Calculated properties

compound; functional; remark; standard-state reduction potential referenced to SHE [V]
the aqueous half-reaction [CrCl2(H2O)4]⁺ + e⁻ ⇌ [CrCl2(H2O)3] + H2O; ωB97M-V/SMD//B3LYP-D4 with no outer waters and a literature proton hydration energy; "this method missed its lab check; the method's mean absolute error on like measurements is 0.49 V"; 0.19
aqueous half-reaction [VF3(H2O)3] + e⁻ ⇌ [VF3(H2O)3]⁻; r2SCAN-D4/SMD//B3LYP-D4 with 12 explicit outer waters; the method's mean absolute error on like measurements is 0.30 V; -0.87
aqueous half-reaction [Pt(OH)4(H2O)2] + 2 e⁻ ⇌ [Pt(OH)4]²⁻ + 2 H2O; ωB97M-V/SMD//B3LYP-D4 with no outer waters and a literature proton hydration energy; "this method missed its lab check; the method's mean absolute error on like measurements is 0.49 V"; 0.51
the aqueous half-reaction [Ni(OH)3(H2O)3] + H⁺ + e⁻ ⇌ [Ni(OH)2(H2O)4]; PBE0-D3(BJ)/SMD//B3LYP-D4 with no outer waters; "the same calculation in ωB97M-V/SMD missed its lab check; the method's mean absolute error on like measurements is 0.38 V"; 1.73
the aqueous half-reaction [IrCl2(H2O)4]²⁺ + e⁻ ⇌ [IrCl2(H2O)4]⁺; r2SCAN-D4/SMD//B3LYP-D4 with no outer waters and a literature proton hydration energy; "the same calculation in ωB97M-V/SMD missed its lab check; the method's mean absolute error on like measurements is 0.26 V"; 1.75
aqueous half-reaction [Sn(OH)(H2O)5]³⁺ + 2 e⁻ ⇌ [Sn(OH)(H2O)3]⁺ + 2 H2O; ωB97M-V/SMD//B3LYP-D4 with no outer waters and a literature proton hydration energy; "this method missed its lab check; the method's mean absolute error on like measurements is 0.49 V"; 1.04
the aqueous half-reaction [MoO2(OH)(H2O)3]⁺ + e⁻ ⇌ [MoO(OH)3(H2O)] + H2O; ωB97M-V/SMD//B3LYP-D4 with 12 explicit outer waters; the method's mean absolute error on like measurements is 0.19 V; 0.16
aqueous half-reaction [MoOF4(H2O)]⁻ + e⁻ ⇌ [MoF4(OH)2]²⁻; ωB97M-V/SMD//B3LYP-D4 with 12 explicit outer waters; the method's mean absolute error on like measurements is 0.19 V; -0.64